Compound; Space group; Case; Theory; Remark; Result
monoclinic HfO2; P21/c; W on Hf's site next to interstitial O, charge +1, spin 1/2, about C1 symmetry, nucleus: O with 3 Hf at 2.03 to 2.17 Å, 2.58 Å from the atom with the most spin; r2SCAN on HSE06 geometries; "this charge is never the stable one; the sign means little, as η is near 1"; ¹⁷O quadrupole coupling constant 0.70 MHz
rocksalt magnesia; -; Mg-site Cu, charge +1, spin 1, about Oh symmetry, nucleus: O with 1 Cu at 2.03 Å and 5 Mg at 2.11 to 2.21 Å, 2.03 Å from the atom with the most spin, mean of 6 alike; r2SCAN on HSE06 geometries; -; "¹⁷O quadrupole coupling constant -4.33 MHz; Voronoi atomic spin population ρ 0.155 electrons"